Crystal & Space group & Functional & Result \\
\hline
NbIr8 & I4/mmm & r²SCAN & interband ε$_{2}$ at 3 eV 27; interband ε$_{2}$ at 5 eV 8.2 \\
Pt$_{4}$Ir & R$\bar{3}$m, rhombohedral & r²SCAN & interband ε$_{2}$ at 3 eV 11; interband ε$_{2}$ at 5 eV 4.6 \\
Ir$_{4}$Sc$_{3}$P$_{4}$ & Immm, orthorhombic & r²SCAN & interband ε$_{2}$ at 0.5 eV 32; interband ε$_{2}$ at 0.75 eV 23; interband ε$_{2}$ at 1 eV 15; interband ε$_{2}$ at 1.25 eV 16; interband ε$_{2}$ at 1.5 eV 17; interband ε$_{2}$ at 2 eV 13 \\
Rh$_{3}$Mg$_{2}$Sb$_{2}$ & R3m, rhombohedral & r²SCAN & interband ε$_{2}$ at 0.5 eV 27; interband ε$_{2}$ at 0.75 eV 33; interband ε$_{2}$ at 1 eV 26; interband ε$_{2}$ at 1.25 eV 24; interband ε$_{2}$ at 1.5 eV 27; interband ε$_{2}$ at 2 eV 12 \\
orthorhombic Cu$_{3}$Ge & - & r²SCAN & interband ε$_{2}$ at 3 eV 15; interband ε$_{2}$ at 5 eV 7.6 \\
AlPdZr & Cmcm, orthorhombic & r²SCAN & interband ε$_{2}$ at 0.5 eV 55; interband ε$_{2}$ at 0.75 eV 41; interband ε$_{2}$ at 1 eV 28; interband ε$_{2}$ at 1.25 eV 29; interband ε$_{2}$ at 1.5 eV 26; interband ε$_{2}$ at 2 eV 16 \\
ZnIrSr$_{6}$ & C2/m, monoclinic & r²SCAN+rVV10 & interband ε$_{2}$ at 3 eV 3.6; interband ε$_{2}$ at 5 eV 2.2 \\
La$_{5}$S$_{6}$ & C2/m, monoclinic & r²SCAN+rVV10 & interband ε$_{2}$ at 0.5 eV 3.6; interband ε$_{2}$ at 0.75 eV 15; interband ε$_{2}$ at 1 eV 5.8; interband ε$_{2}$ at 1.25 eV 2.5; interband ε$_{2}$ at 1.5 eV 1.5; interband ε$_{2}$ at 2 eV 1.2 \\